Calculated properties

crystal & system & method & remark & EB(S 2p3/2) − EB(S 2p3/2 of gaseous SOCl2, site bonded to O and 2 Cl) [eV] \\
\hline
bare m-HfO2(-111) surface & S atom (in ClOS; bonded to O and Cl, and to O of the surface) of reacted SOCl2 (split into ClOS (on Hf and O) and Cl (on Hf)), adsorbed at a surface density of 0.76 × 10¹⁴ per cm² & HSE06 ΔSCF on r²SCAN+rVV10 geometries & not checked against measurements; other products may be lower; less sure, as electrons probably drifted into a level that the hole pulls down & -1.47 \\